DFT results

| formula | space group | theory | result |
|---|---|---|---|
| MnNi5Si | P4/mmm, tetragonal | r²SCAN | Fermi-level DOS projected onto Mn 3d orbitals (per eV per Mn atom) 0.31; Fermi-level DOS projected onto Ni 3d orbitals (per eV per Ni atom) 0.87; Fermi-level DOS projected onto Si 3p orbitals (per eV per Si atom) 0.19 |
| Li2NiPdCd2In2 | P-4m2, tetragonal | r²SCAN | Fermi-level DOS projected onto Ni 3d orbitals (per eV per Ni atom) 0.57; Fermi-level DOS projected onto Pd 4d orbitals (per eV per Pd atom) 0.18; Fermi-level DOS projected onto Cd 4d orbitals (per eV per Cd atom) 0.011; Fermi-level DOS projected onto In 5s orbitals (per eV per In atom) 0.062; Fermi-level DOS projected onto In 5p orbitals (per eV per In atom) 0.56 |
| Ba4Sb2N | I4/mmm, tetragonal | r²SCAN+rVV10 | Fermi-level DOS projected onto Ba 5d orbitals (per eV per Ba atom) 0.11; Fermi-level DOS projected onto Sb 5s orbitals (per eV per Sb atom) 0.003; Fermi-level DOS projected onto Sb 5p orbitals (per eV per Sb atom) 1.04; Fermi-level DOS projected onto N 2p orbitals (per eV per N atom) 0.42 |
| La2Cu4GaSi3 | P-4m2, tetragonal | r²SCAN | Fermi-level DOS projected onto La 5d orbitals (per eV per La atom) 0.53; Fermi-level DOS projected onto La 4f orbitals (per eV per La atom) 0.080; Fermi-level DOS projected onto Cu 3d orbitals (per eV per Cu atom) 0.13; Fermi-level DOS projected onto Ga 4s orbitals (per eV per Ga atom) 0.061; Fermi-level DOS projected onto Ga 4p orbitals (per eV per Ga atom) 0.32; Fermi-level DOS projected onto Si 3p orbitals (per eV per Si atom) 0.36 |
| plutonium monotelluride | Pm-3m, cubic | r²SCAN+rVV10 | Fermi-level DOS projected onto Pu 6d orbitals (per eV per Pu atom) 0.21; Fermi-level DOS projected onto Pu 5f orbitals (per eV per Pu atom) 1.68; Fermi-level DOS projected onto Te 5s orbitals (per eV per Te atom) 0.002; Fermi-level DOS projected onto Te 5p orbitals (per eV per Te atom) 0.065 |
| La4Ni3Ge8 | Pmm2, orthorhombic | r²SCAN | Fermi-level DOS projected onto La 5d orbitals (per eV per La atom) 0.45; Fermi-level DOS projected onto La 4f orbitals (per eV per La atom) 0.077; Fermi-level DOS projected onto Ni 3d orbitals (per eV per Ni atom) 0.51; Fermi-level DOS projected onto Ge 4s orbitals (per eV per Ge atom) 0.033; Fermi-level DOS projected onto Ge 4p orbitals (per eV per Ge atom) 0.25 |
| Sc6PS3 | P21/m | r²SCAN | Fermi-level DOS projected onto Sc 3d orbitals (per eV per Sc atom) 0.80; Fermi-level DOS projected onto P 3p orbitals (per eV per P atom) 0.053; Fermi-level DOS projected onto S 3p orbitals (per eV per S atom) 0.044 |
| NiSn2 | P-1, triclinic | r²SCAN | Fermi-level DOS projected onto Ni 3d orbitals (per eV per Ni atom) 0.46; Fermi-level DOS projected onto Sn 5s orbitals (per eV per Sn atom) 0.092; Fermi-level DOS projected onto Sn 5p orbitals (per eV per Sn atom) 0.36 |
| Mn2Am2O7 | Fd-3m | r²SCAN+U | Fermi-level DOS projected onto Mn 3d orbitals (per eV per Mn atom) 0.37; Fermi-level DOS projected onto Am 6d orbitals (per eV per Am atom) 0.067; Fermi-level DOS projected onto Am 5f orbitals (per eV per Am atom) 1.35; Fermi-level DOS projected onto O 2p orbitals (per eV per O atom) 0.15 |
| Sc6Co2Ga | Immm, orthorhombic | r²SCAN | Fermi-level DOS projected onto Sc 3d orbitals (per eV per Sc atom) 0.82; Fermi-level DOS projected onto Co 3d orbitals (per eV per Co atom) 0.48; Fermi-level DOS projected onto Ga 4s orbitals (per eV per Ga atom) 0.017; Fermi-level DOS projected onto Ga 4p orbitals (per eV per Ga atom) 0.19 |
| Tl2ScPaSe4 | P2/m | r²SCAN+rVV10 | Fermi-level DOS projected onto Tl 6s orbitals (per eV per Tl atom) 0.007; Fermi-level DOS projected onto Tl 6p orbitals (per eV per Tl atom) 0.18; Fermi-level DOS projected onto Sc 3d orbitals (per eV per Sc atom) 0.83; Fermi-level DOS projected onto Pa 6d orbitals (per eV per Pa atom) 0.36; Fermi-level DOS projected onto Pa 5f orbitals (per eV per Pa atom) 1.44; Fermi-level DOS projected onto Se 4p orbitals (per eV per Se atom) 0.056 |
| Ag6ZnGa2 | C2/m, monoclinic | r²SCAN | Fermi-level DOS projected onto Ag 4d orbitals (per eV per Ag atom) 0.044; Fermi-level DOS projected onto Zn 3d orbitals (per eV per Zn atom) 0.005; Fermi-level DOS projected onto Ga 4s orbitals (per eV per Ga atom) 0.10; Fermi-level DOS projected onto Ga 4p orbitals (per eV per Ga atom) 0.37 |